First-principles data

Within HSE06, Ru_Ti in rutile TiO₂ (charge +1, spin 3/2, about D2h symmetry, nucleus: Ti with 6 O at 1.93 to 2.02 Å, 3.59 Å from the atom with the most spin, mean of 4 alike) (remark: not checked against measurements) is found to have a quadrupole coupling eQVzz/h of ⁴⁷Ti of -20.8 MHz and a field-gradient asymmetry η of 0.70.